Task: estimate the DFT (r2SCAN) result for N substituting for O in CuSO4 (space group P-42c) (1 in 16).
Answer: net spin magnetisation per cell 3 μB and largest local spin magnetic moment μ_spin 0.677 μB

Task: estimate the DFT (LDA) result for a Bi substitutional on Sn in a sheet of TiNiSnS₃ (sublattice concentration 1/6) (remark: doubtful: it includes the strain energy of another functional's geometry).
Answer: energy of substitution 0.41 eV

Q: What does rev-vdW-DF2 give for a vanadium substitutional on Sn in 2H-tin(IV) sulfide (space group P3̄m1, #164) (sublattice concentration 1/9) (remark: doubtful)?
A: The net spin magnetisation per cell is 0.998 μB.

Q: What does hybrid DFT (HSE06) give for Ba2HgS3 (space group Pnma)?
A: The lattice constant a is 8.978 angstrom, the cell length b is 4.361 angstrom and the cell length c is 17.38 angstrom.

Task: estimate the DFT (LDA) result for Sr2CaMg3 (space group P4/mmm).
Answer: electronic DOS in a window of about ±0.2 eV centered on the Fermi energy 0.889 states/eV per atom

Task: estimate the DFT (PBEsol) result for Nb substituting for U in Na4UO5 (space group I4/m) (1 in 4).
Answer: energy of substitution 4.37 eV

Q: What does GFN1-xTB (tight binding) give for monoclinic ordered In₁.₅Ga₀.₅Al₂NP₃ (space group Cm, #8) (remark: doubtful: it includes the strain energy of another functional's geometry)?
A: The mixing enthalpy with respect to P3m1 In₂Al₂NP₃ and P3m1 Ga₂Al₂NP₃ is -3.478 meV per atom.

Q: What does vdW-DF2 give for rhombohedral NaF₃ (space group R3̄m, #166)?
A: The lowest optical-branch frequency at the BZ center (negative for an imaginary mode) is 165.6 cm^-1.

Task: estimate the r²SCAN+D3(BJ) result for a neutral Sb monovacancy (site 2 of 3) in triclinic ScSb₃Se₄Te₂ (space group P1, #1) (30-atom supercell, elemental reference states).
Answer: ΔEf 2.27 eV

Q: What does PET-OMAD-S (machine-learned potential) give for trigonal PtAgBi₂ (space group P3̄m1, #164) (remark: without LO-TO splitting)?
A: The highest optical phonon frequency at Γ is 162 cm^-1.

Task: estimate the r²SCAN+rVV10 result for the (110) surface of tetragonal Ti₄WRu₃ (space group P4/mmm, #123) (film 8.6 angstroms in thickness).
Answer: WF 4.74 eV

Q: What does DFT (r2SCAN) give for an In substitutional on B in cubic CuBC₄N₄ (copper(I) tetracyanoborate) (space group P4̄3m, #215) (sublattice concentration 1/4)?
A: The lattice constant a is 5.532 angstrom, the avg. dopant–NN distance (4 neighbors) is 2.133 angstrom and the volume change per atom is 8.423 %.